Formula  Theory  Remark  Adatom hop rate per path along the easy diffusion direction at 25 °C [s⁻¹]  Adatom hop rate per path along the easy diffusion direction at 100 °C [s⁻¹]  Adatom hop rate per path along the easy diffusion direction at 250 °C [s⁻¹]
Al/Cu(110) (single adatom, 3% biaxial tensile strain)  transition-state theory on r²SCAN+rVV10  not checked against measurements; the adatom is metastable, as it's lower once it enters or rearranges the surface  5.8e+09  2.1e+10  8.8e+10